MnS2 [P-3m1], sheet, 1 layer / HSE06 (remark: doubtful) / conduction band minimum below the vacuum level 5.3 eV
Cu2Pd4AlMg9 [Cm, #8], mid pair / r2SCAN / DOS near E_F (about ±0.4 eV) 0.320 states/eV per atom / pair interaction energy E_int (negative values indicate attraction) 0.005 eV